clean (010) face of orthorhombic NiSi (Pnma, shortest axis b), surface Ni atom (bonded to H and 5 Si, and to Si of the adsorbate; 0.2 Å above the adsorbate-free surface's top heavy atom) beside intact adsorbed SiH4, coverage 0.89 per nm² | r²SCAN ΔSCF on r²SCAN+rVV10 geometries (remark: its lab check passed, but had no case like this; the thin slab distorts; the surface is metastable, as it has a lower form; at best metastable, as a reacted form is lower) | Ni 2p3/2 binding energy shift relative to the substrate peak -0.51 eV | initial-state Ni 2p3/2 chemical shift referenced to the substrate signal -0.31 eV | final-state contribution to the Ni 2p3/2 core-level shift relative to the substrate peak -0.20 eV